Within r2SCAN, Mg2PtSi2 (P4/mbm, No. 127) is found to have a reflectance at 450 nm of 44 %, a reflectance at 550 nm of 47 %, a reflectance at 633 nm of 52 % and a reflectance at 650 nm of 53 %. Within r2SCAN, CaCu4Si2 (Cmmm) is found to have a reflectance at 450 nm of 43 %, a reflectance at 550 nm of 51 %, a reflectance at 633 nm of 59 % and a reflectance at 650 nm of 59 %. FeRhPd2 (P4mm) was studied in r2SCAN, where its reflectance at 450 nm equals 63 %, its reflectance at 550 nm equals 67 %, its reflectance at 633 nm equals 66 % and its reflectance at 650 nm equals 67 %. Sc3NiAu2Zn3 (P-62m, No. 189) was studied in r2SCAN, where its reflectance at 450 nm equals 53 %, its reflectance at 550 nm equals 59 %, its reflectance at 633 nm equals 62 % and its reflectance at 650 nm equals 62 %. Sr3Zn9In2 (Immm, No. 71) was studied in r2SCAN, where its reflectance at 450 nm equals 67 %, its reflectance at 550 nm equals 69 %, its reflectance at 633 nm equals 68 % and its reflectance at 650 nm equals 69 %. La2PtSn (Amm2, No. 38) was studied in r2SCAN, where its reflectance at 450 nm equals 44 %, its reflectance at 550 nm equals 46 %, its reflectance at 633 nm equals 54 % and its reflectance at 650 nm equals 55 %. Within r2SCAN, BaYMg2Au4 (R-3m, No. 166) is found to have a reflectance at 450 nm of 47 %, a reflectance at 550 nm of 62 %, a reflectance at 633 nm of 62 % and a reflectance at 650 nm of 62 %. RhPd (R-3m, No. 166) was studied in r2SCAN, where its reflectance at 450 nm equals 73 %, its reflectance at 550 nm equals 78 %, its reflectance at 633 nm equals 80 % and its reflectance at 650 nm equals 80 %. Within r2SCAN, Sr3Pt4Ga4 (I-43m, No. 217) is found to have a reflectance at 450 nm of 36 %, a reflectance at 550 nm of 45 %, a reflectance at 633 nm of 50 % and a reflectance at 650 nm of 50 %. Within r2SCAN, Ba4Cu3Al (Pmm2, No. 25) is found to have a reflectance at 450 nm of 43 %, a reflectance at 550 nm of 54 %, a reflectance at 633 nm of 54 % and a reflectance at 650 nm of 54 %. Within r2SCAN, SrCa3Au4 (P4/mmm) is found to have a reflectance at 450 nm of 40 %, a reflectance at 550 nm of 34 %, a reflectance at 633 nm of 59 % and a reflectance at 650 nm of 63 %. Ag3Ga5 (Imm2, No. 44) was studied in r2SCAN, where its reflectance at 450 nm equals 80 %, its reflectance at 550 nm equals 82 %, its reflectance at 633 nm equals 83 % and its reflectance at 650 nm equals 82 %. Within r2SCAN, MnFe2Pt (I4/mmm, No. 139) is found to have a reflectance at 450 nm of 57 %, a reflectance at 550 nm of 57 %, a reflectance at 633 nm of 57 % and a reflectance at 650 nm of 57 %. Within r2SCAN, AuRh2Te4 (C2/m, No. 12) is found to have a reflectance at 450 nm of 49 %, a reflectance at 550 nm of 57 %, a reflectance at 633 nm of 55 % and a reflectance at 650 nm of 54 %. Sr2Pd6SnB (R-3m, No. 166) was studied in r2SCAN, where its reflectance at 450 nm equals 45 %, its reflectance at 550 nm equals 57 %, its reflectance at 633 nm equals 51 % and its reflectance at 650 nm equals 50 %. ScHf2Ru3 (P-3m1, No. 164) was studied in r2SCAN, where its reflectance at 450 nm equals 44 %, its reflectance at 550 nm equals 48 %, its reflectance at 633 nm equals 53 % and its reflectance at 650 nm equals 54 %.